Calculations on the (010) Au7Ag5 surface [C2/m] (8.6 Å slab) with PBEsol yield a work function of 4.85 eV. Calculations on the (10-10) surface of Y3IrAu2In3 [P-62m] (6.6 Å film) with r2SCAN yield a work function of 3.24 eV. Calculations on the (100) vanadium digermanide surface [I4/mmm] (9.7 Å slab) with PBEsol yield a work function of 4.76 eV. Calculations on a (11-20) film of PdAuCuSn2 (about 9 Å thick (on the ordered crystal's own axes), with In for the outermost Sn) with PBEsol yield a work function of 4.54 eV. Calculations on the (001) surface of Ti2V3C4 [C2/m] (6.3 Å film) with HISS yield a work function of 3.04 eV. With mBEEF, we obtain for the (11-20) surface of NiCuAl3 [R3m] (6.9 Å film) a work function of 4.45 eV. Calculations on a (010) surface slab of Co2Ge3 (with a thickness of about 10 Å) with HSE06 (remark: doubtful: this k-mesh is coarse for a metal) yield a work function of 4.61 eV. With PBEsol, we obtain for the (100) CaBe2Ge2-type SrPd2Sb2 surface (6.9 Å slab) a work function of 4.02 eV. Calculations on the (001) surface of Ti5Mo [P-1] (19.8 Å film) with HSE06 yield a work function of 4.24 eV. Calculations on the (100) Nb5Sn surface [Cmmm] (9.2 Å slab) with HSE06 yield a work function of 4.69 eV. Calculations on the (110) surface of Pd2Au3Sn2 [C2/m] (9.8 Å film) with HSE06 yield a work function of 4.52 eV. With HSE06, we obtain for a (100) surface slab of Zn2In3 (thickness ≈ 11 Å, Al substituted for the outermost In) a work function of 4.31 eV.